{"compound": "cubic silicon (Si)", "space_group": "Fd-3m", "system": "Mg substituting for Si at the interstitial-type Frank partial, Burgers vector 1/3⟨111⟩, line along ⟨110⟩, fault plane (111), core structure: 5/7 ring, with every atom fourfold, one defect per 15.4 Å of line", "method": "r²SCAN", "remark": "this method missed its lab check", "binding energy to the dislocation (positive if they attract, Fermi level 0.16 eV above the valence band) [eV]": 2.67, "binding energy to the dislocation (positive if they attract, Fermi level 0.42 eV above the valence band) [eV]": 2.52}